First-principles data

Calculations on C8H9NOTe (P-1) (at a pressure of 1.5 GPa) with GAM yield a theoretical E_gap of 2.15 eV. Calculations on cubic perovskite CsZnF3 with HSE yield an average electron effective mass of 0.41 m_0. With GGA-PBEsol, we obtain for ScCu2O4 (I4_1/a) a mean density of states in a window of roughly ±0.4 eV centred on E_F of 0.418 states/eV per atom, a spin polarization around the Fermi energy of 26.18 % and a largest local spin magnetic moment μ_spin of 0.209 μ_B. Calculations on AlB2-type CrB2 (-1% (0001) biaxial strain) with GGA-PBEsol yield a net spin moment of 0.25 μB per atom. Calculations on La2RhNiB2N2 (P-4m2) with r²SCAN yield an E_f of -1.16 eV atom⁻¹. Calculations on Nb2Co2GeSi (Pmc21) (at 12 GPa) with r²SCAN yield an average volume per atom of 12.9 Å³/atom. With rSCAN, we obtain for Pb2SnZrO6 (P4/mmm) (at the lattice parameters of Pb2SnTiO6) a theoretical E_gap of 3.00 eV. With PBEsol+D3(BJ), we obtain for Sn3S (Pmm2) an average volume per atom of 24.8 Å³/atom.